Computed values

Within DFT-LDA, CsRb3Mg4Bi4 [I4mm] (remark: doubtful: it includes the strain energy of another functional's geometry) is found to have an energy of mixing from CsMgBi and RbMgBi in the P4/nmm structure of 2.211 meV/atom.